First-principles data

C2BiO3 in C2/m, no. 12 / GW (G0W0 from HSE06) / calculated band gap E_g: 4.53 eV
SiF4 in I-43m / rev-vdW-DF2 / calculated band gap E_g: 7.57 eV
Cu7P in Fm-3m, no. 225 / HSE12 / calculated band gap E_g: 0.00 eV
CaPbHf2O6 in Imm2, no. 44, constrained to the SrPbHf2O6 lattice / HSE06 / calculated band gap E_g: 4.47 eV
3R-WS2 in R3m, -2.4% uniaxial strain along [1-100] / DD-RSH-CAM / calculated band gap E_g: 1.78 eV [measured: unstrained WS2 (3R, R3m): optical gap 2.07 eV]
AlAsS4 in I-4, no. 82 / LDA (remark: doubtful: it relaxed to a cell whose proportions differ from the given one's by over 8%) / calculated band gap E_g: 1.08 eV
V5WC3 in P3m1, no. 156 / r²SCAN / calculated band gap E_g: 0.00 eV
WSeTe in C2/m, no. 12 / HSE06+D3(BJ) / calculated band gap E_g: 0.00 eV
La2Pt2Mg in C2/m, no. 12 / SG4 / calculated band gap E_g: 0.00 eV
AlB2-type HfB2 in P6/mmm, no. 191, under uniaxial strain of -3% in the [11-20] direction / HSE06 / calculated band gap E_g: 0.00 eV [measured: unstrained HfB2 (P6/mmm): band gap 0 eV (a metal, no gap)]
PbNbNO2 in I4cm / r²SCAN / calculated band gap E_g: 1.24 eV
TiTa3Si2 in Fmm2, no. 42, biaxially strained by +1% in the (001) plane / optB88-vdW / calculated band gap E_g: 0.00 eV